At the rev-vdW-DF2 level, a 3-layer stack of WSi2N4 in AbBcBbA BcCaCcB CaAbAaC stacking (atomic planes listed from the bottom, A/B/C for anions and a/b/c for cations) (remark: not checked against measurements) shows a V_2 − V_1 (mean electrostatic potential at each layer's atoms, layers numbered from the bottom) of 140.5 mV and a V_3 − V_2 (mean electrostatic potential at each layer's atoms, layers numbered from the bottom) of 135.6 mV. According to HSE06-D3(BJ)//r²SCAN+rVV10 with a ωB97M-V cluster correction, the etch step (*O)3Si(CH3) + H2O(g) → (*O)3Si(OH) + CH4(g) (H2O replacing CH3) on hydroxylated α-cristobalite SiO2(101) (4.9 OH/nm², single silanols) (cell area 1.63 nm²) (remark: r2SCAN+rVV10 missed its lab check on barriers) has an energy barrier from the adsorbed reactants to the transition state of 2.49 eV, a transition-state energy relative to the separated reactants of 1.79 eV and a transition-state energy relative to the adsorbed products of 3.07 eV. According to harmonic transition-state theory on RPBE//rev-vdW-DF2, the reaction CH3C(CH2)CH2* → tmm* + H* on Ru(0001) (tmm: trimethylenemethane) has a base-10 logarithm of the forward reaction rate constant in s⁻¹ at 200 °C of 9.9, a base-10 logarithm of the forward reaction rate constant in s⁻¹ at 300 °C of 10.5, a base-10 logarithm of the forward reaction rate constant in s⁻¹ at 400 °C of 11.0 and a lg(k_rev/s⁻¹) at 300 °C, site-normalised, unit coverages of 6.6. At the HSE06 level, F substituting for O in amorphous ZrO2 sandwiched between Pt(111) electrodes (2.4 Å from the outermost atomic plane of the electrode at interface 1, coordinated by 1 Pt and 3 Zr, 9.9×10¹³ cm⁻²) (remark: one site in one model; includes a wider rearrangement of the stack; run without spin; not checked against measurements) shows an E_f at the electrode's EF (F2 and O2 molecule references) of -1.06 eV. At the LAK on r²SCAN geometries level, a Zn atom (bonded to 3 O at 1.87 to 1.96 Å) in reduced-density amorphous InGaZnO4 (ρ = 5.24 g cm⁻³) (quenched, defect-free, sample ID 3) (remark: such values missed their lab check; a learned potential made the glass) shows a QCC C_Q for Zn-67 of 47.0 MHz. At the PBEsol level, the band of the N-H stretch of NH bonded to two Si (3 modes per cell) on amorphous Si3N4 with 4.3 F and 4.3 NH per nm² (1.2 nm² surface cell) (remark: such values missed their lab check in r2SCAN+rVV10; one small patch, and a learned potential made the glass) shows a mean harmonic wavenumber weighted by IR intensity of 3469 1/cm. According to scalar-relativistic Hartree-Fock, an isolated neutral F–Ga atom pair (energy: CM frame, scattering: classical, potential: repulsive part, state: lowest found) (remark: not checked against measurements) has a σMT(E = 100 eV) of 2.54 Å², a σMT(E = 300 eV) of 1.47 Å², a σMT(E = 1000 eV) of 0.689 Å² and a σMT(E = 3000 eV) of 0.314 Å². According to RPBE on rescaled PBEsol geometries, the close-packed B-type step (triangular microfacet) on the (111) surface of Al3Sc (L12 structure, unreconstructed, one layer high, from the vicinal (332) surface with terraces 13.3 Å wide, second lowest-energy edge termination in PBEsol at midway chemical potentials, whose least coordinated atom is Sc with 7 neighbours, with 0.33 more Sc atoms per period than the crystal and its terraces would have) (remark: the same calculation in r2SCAN+rVV10 missed its lab check) has an E_step per period (μ halfway between the pure-element limits) of 518 meV, a formation energy per unit length of step edge (chemical potentials centered between the pure-element bounds) of 88.5 meV/Å, an E_step per period (Al-rich, μ_Al = μ of pure Al) of 807 meV and an E_step per period (Sc-rich, μ_Sc = μ of pure Sc) of 228 meV. At the r²SCAN+rVV10 with PBEsol's Born charges and ε∞ level, rutile TiO2 with 2 La for Ti and 1 O vacancy in 8 formula units (lowest arrangement found, (101) film clamped to the lattice of SnO2, space group P1, the ideal rutile cell's axes, single domain at 0 K and fixed strain) (remark: this method missed its lab check; the rutile cell is probably only metastable; the rutile cell is partly reconstructed; for one orientation of the dopants; undoped rutile TiO2 comes out much too soft) shows a ΔD/(ε0 ΔE) normal to the film between E = ±1 MV/cm of 29.8, an out-of-plane induced polarization at 1 MV/cm (stiffer sense) of 2.54 μC/cm2 and an out-of-plane energy storage density at 1 MV/cm (stiffer polarity) of 1.26 J/cm³. According to rev-vdW-DF2//r²SCAN+rVV10, the reaction ZrCl4 → ZrCl3* + Cl* (dissociative adsorption) on bare monoclinic HfO2(-111) (1.31 nm² cell) (remark: not checked against measurements) has an E_ads before reaction (negative = bound) of -2.89 eV and a reaction energy ΔE, separated reactants → product of -2.61 eV. At the r²SCAN+rVV10 level, Ag adatom on free-standing 1L 1H-MoS2 with a V_Mo + 3V_S defect complex of adjacent sites, cut from the upper face (remark: this method missed its lab check) shows an E_bind at the most favourable binding site, free-atom reference, positive when bound of 2.58 eV, a ΔETS for atom permeation, referenced to the gas-phase atom of -2.23 eV, an energy change on moving one Ag atom from the bulk to its most stable site of 0.58 eV, an energy of the penetration transition state referenced to bulk Ag of 0.94 eV, an energy at the global minimum site vs. adatom on the pristine sheet of -1.71 eV and a relative energy of the pass-through transition state (zero: adatom on pristine sheet) of -1.36 eV. At the LAK with a full core hole on r²SCAN geometries level, an O atom (neighbours Zn at 2.02 Å (which has 4 O), Zn at 2.06 Å (4 O), In at 2.20 Å (6 O)) in amorphous multicomponent oxide with In, Ga and Zn cations in a mole ratio of 5:1:3 (defect-free, melt-quenched sample 3, broadened by 1 eV, energy scale aligned to the experimental peak of ZnO) (remark: not checked against measurements; a learned potential made the glass) shows an O K-edge absorption cross section at the 1st of 3 peaks of 0.93 Mb, a peak absorption cross section at the oxygen K edge (2nd peak out of 3) of 0.66 Mb and an O K-edge XANES intensity at the top of peak 3 of 3 (as a cross section) of 0.50 Mb. According to r2SCAN, La2Zn5Pb (Cmcm) (DFT-r2SCAN optimised structure, a0 < c0 < b0) has a product of bulk resistivity and electron mean free path for current along a, with constant mean free path of 16.5 ×10⁻¹⁶ Ω m², a (ρ₀λ)_b, constant mean free path of 52.3 ×10⁻¹⁶ Ω m², a c-axis ρ₀λ figure of merit in the constant-mean-free-path approximation of 32.0 ×10⁻¹⁶ Ω m² and a ρ×λ figure of merit (constant mean free path, from the isotropic average of the conductivity tensor) of 27.0 ×10⁻¹⁶ Ω m². According to r²SCAN on HSE06 geometries, O on N's site next to a vacancy of Ga in wurtzite GaN (P63mc) (charge +1, spin 3/2, about Cs symmetry, nucleus: Ga with 4 N at 1.93 to 1.95 Å, 1.93 Å from the atom with the most spin) (remark: a state with opposed spins is lower; the ground state is unsure; the isotropic part lacks core polarization; in a test radical the isotropic part was over 25% off the all-electron value) has a ⁶⁹Ga isotropic hyperfine coupling of -34.7 MHz and a ⁶⁹Ga anisotropic hyperfine parameter b (A∥ = a + 2b) of 0.41 MHz. At the HSE06 level, one H atom captured in an O vacancy in a-InGaZnO_x (In:Ga:Zn = 1:4:1) (mean over the 3 sites having 2 Ga and 1 Zn as neighbours) (remark: a learned potential made the glass; not checked against measurements; leaves out levels buried in the valence band; some of its traps are shallow in r2SCAN, and may ionise in a larger cell) shows an EKS − E_CBM for the filled defect level, q = -1 of -1.35 eV. According to optB88-vdW//rev-vdW-DF2, cyclo[CH(Si)CHCHCHCH] adsorbed on Ni-terminated δ-Ni2Si(100) (axes b < a < c) (remark: the same calculation in rev-vdW-DF2 missed its lab check) has a formation energy (gas-phase references: SiH4, CH4, H2) of 3.77 eV.